Crystal; System; Method; Remark; Result
rhombohedral lanthanum aluminum oxide; niobium substitutional on aluminum (Nb_Al); r2SCAN; -; "shortest Nb–O bond length, q = -1 2.08 Å; distance of the Nb atom from the lattice site, charge -1 0.00 Å"
atomic O adsorbed on Ru(10-15) precovered with 8.9 O per nm²; 1.69 nm² cell; RPBE//rev-vdW-DF2; "the same calculation in rev-vdW-DF2 missed its lab check on clean surfaces; the layer rearranges into a lower form than its reference; the search may have missed a lower arrangement of the layer; the clean surface's cell may differ in width"; adsorption energy relative to that on the clean surface (positive = destabilized) 1.29 eV